SrGaSn (space group P-6m2) | r2SCAN | net moment: 0.00 μB per atom
NdTcB2O8 (space group C2) | r2SCAN+rVV10 (remark: 4f moments left out) | net moment: 0.00 μB per atom
HfMoSi (space group Pnma) | r2SCAN | net moment: 0.00 μB per atom
Rb2TlPdCl5 (space group Pmma) | r2SCAN | net moment: 0.00 μB per atom
TlCuTe2 (space group I-42d) | r2SCAN | net moment: 0.00 μB per atom
NaBa2NbO4(O2) (space group Amm2) | r2SCAN | net moment: 0.00 μB per atom
CaPbFe2O6 (space group C2/m) | r2SCAN+rVV10 | net moment: 0.00 μB per atom
Al2W3O12 (space group R32) | PBE | net moment: 0.00 μB per atom